Calculated properties

Task: estimate the r2SCAN+rVV10 result for AuGaI₃Br (No. 1).
Answer: formation energy -0.42 eV atom⁻¹